Computed values

Calculations on Pb4PtIr3O14 (R-3m) with DFT (PBEsol) yield a mass density of 11.17 g/cc, a signed distance to the hull of all other phases (positive above) of -6 meV/atom and a density of states at the Fermi energy of 0.31 per eV per atom.
Calculations on Bi4Ti3O12 (Pc) with r2SCAN meta-GGA yield a mass density of 7.94 g/cc, a signed distance to the hull of all other phases (positive above) of -17 meV/atom and an energy of cohesion of 5.30 eV atom⁻¹. In the lab, Bi4Ti3O12 (orthorhombic, Aea2) shows a density of 7.85 g/cm³.
With r2SCAN meta-GGA, we obtain for Mg4Hf4Zr8N16H (I4mm) a mass density of 7.84 g/cc, an energy of cohesion of 6.44 eV atom⁻¹ and a density of states at the Fermi energy of 0.174 per eV per atom.
With r2SCAN meta-GGA, we obtain for orthorhombic Be2B2O5 (Pbcn) a mass density of 2.20 g/cc, a signed distance to the hull of all other phases (positive above) of 82 meV/atom and an energy of cohesion of 6.48 eV atom⁻¹.
With r2SCAN meta-GGA, we obtain for TiTa2Sn (P4/nmm) a mass density of 11.64 g/cc, an energy of cohesion of 6.00 eV atom⁻¹ and a density of states at the Fermi energy of 0.996 per eV per atom.
With r2SCAN meta-GGA, we obtain for BiReO4 (Cmcm) a mass density of 9.57 g/cc, a signed distance to the hull of all other phases (positive above) of 3 meV/atom, an energy of cohesion of 5.11 eV atom⁻¹ and a density of states at the Fermi energy of 0.17 per eV per atom.
With r²SCAN+U, we obtain for monoclinic Ca8Mg5Fe2Si16O48 (C2) a mass density of 3.34 g/cc and a signed distance to the hull of all other phases (positive above) of 23 meV/atom.
Calculations on monoclinic Rb8MnW3O16 (Pm) with r²SCAN+U yield a mass density of 4.56 g/cc and a signed distance to the hull of all other phases (positive above) of 12 meV/atom.
Calculations on triclinic BiB2AsO6 (P1) with r2SCAN meta-GGA yield a mass density of 5.14 g/cc, a signed distance to the hull of all other phases (positive above) of 47 meV/atom and an energy of cohesion of 5.38 eV atom⁻¹.
Calculations on tetragonal TiMnFe2Ni4Sb4 (P-42m) with r2SCAN meta-GGA yield a mass density of 7.67 g/cc, a signed distance to the hull of all other phases (positive above) of 67 meV/atom, an energy of cohesion of 4.13 eV atom⁻¹ and a density of states at the Fermi energy of 0.05 per eV per atom.
With r2SCAN meta-GGA, we obtain for Pd2TaGa (Fm-3m) a mass density of 12.38 g/cc, a signed distance to the hull of all other phases (positive above) of 161 meV/atom, an energy of cohesion of 5.11 eV atom⁻¹ and a density of states at the Fermi energy of 0.44 per eV per atom.
With r2SCAN meta-GGA, we obtain for monoclinic NaLiZn4Ta4F30 (P2/c) a mass density of 4.70 g/cc, a signed distance to the hull of all other phases (positive above) of 34 meV/atom and an energy of cohesion of 4.86 eV atom⁻¹.
With r2SCAN meta-GGA, we obtain for Pt8AlSnGe6 (Pm) a mass density of 13.31 g/cc, a signed distance to the hull of all other phases (positive above) of 21 meV/atom, an energy of cohesion of 5.27 eV atom⁻¹ and a density of states at the Fermi energy of 0.23 per eV per atom.
With r2SCAN meta-GGA, we obtain for Na2NbSbO6 (R-3) a mass density of 4.60 g/cc, a signed distance to the hull of all other phases (positive above) of 1 meV/atom and an energy of cohesion of 5.08 eV atom⁻¹.
Calculations on spinel ZnGa2O4 with r2SCAN meta-GGA yield a mass density of 6.18 g/cc, a signed distance to the hull of all other phases (positive above) of -54 meV/atom and an energy of cohesion of 4.66 eV atom⁻¹. Experimentally, ZnGa2O4 (Fd-3m) has a density of 6.08 g/cm³ (spinel, X-ray density).
With r2SCAN meta-GGA, we obtain for monoclinic Li4CaW3O12 (P2/c) a mass density of 6.10 g/cc, a signed distance to the hull of all other phases (positive above) of 27 meV/atom and an energy of cohesion of 5.85 eV atom⁻¹.
With r2SCAN meta-GGA, we obtain for tetragonal Li2TiN2 (I4_1/acd) a mass density of 2.76 g/cc, a signed distance to the hull of all other phases (positive above) of 71 meV/atom and an energy of cohesion of 4.66 eV atom⁻¹.
With r2SCAN meta-GGA, we obtain for tetragonal Ni2Ir3Zn3 (P4/mmm) a mass density of 14.44 g/cc, a signed distance to the hull of all other phases (positive above) of 23 meV/atom, an energy of cohesion of 4.56 eV atom⁻¹ and a density of states at the Fermi energy of 0.39 per eV per atom.
With r2SCAN meta-GGA, we obtain for cubic Ta2ReCo (Fm-3m) a mass density of 16.25 g/cc, a signed distance to the hull of all other phases (positive above) of 41 meV/atom, an energy of cohesion of 7.36 eV atom⁻¹ and a density of states at the Fermi energy of 0.33 per eV per atom.
With r²SCAN+rVV10, we obtain for tetragonal CsAlS4 (P4/ncc) a mass density of 2.88 g/cc, a signed distance to the hull of all other phases (positive above) of 132 meV/atom and an energy of cohesion of 3.71 eV atom⁻¹.
With r2SCAN meta-GGA, we obtain for orthorhombic TlNb2O5 (Pnma) a mass density of 6.40 g/cc, a signed distance to the hull of all other phases (positive above) of 63 meV/atom and an energy of cohesion of 6.11 eV atom⁻¹.
With r²SCAN+D4, we obtain for bayerite (Al(OH)3) a mass density of 2.58 g/cc and a signed distance to the hull of all other phases (positive above) of 13 meV/atom. As measured, Al(OH)3 (gibbsite, P21/c) has a density of 2.42 g/cm³ (X-ray density).
Calculations on monoclinic Hg5Cd5Te2S8 (C2) with r²SCAN+rVV10 yield a mass density of 6.41 g/cc, a signed distance to the hull of all other phases (positive above) of 30 meV/atom and an energy of cohesion of 2.47 eV atom⁻¹.
Calculations on NiAs-type RhTe (non-spin-polarized) with r²SCAN+rVV10 yield a mass density of 9.70 g/cc, an energy of cohesion of 4.52 eV atom⁻¹ and a density of states at the Fermi energy of 0.57 per eV per atom.